First-principles data

monoclinic CdGePAs in Cc, (010)-oriented surface, thickness t = 4.1 Å by DFT-LDA → EA 4.61 eV
pyrite-type SiN2, (001)-oriented surface, thickness t = 11.1 Å by HSEsol → computed min. direct gap 4.799 eV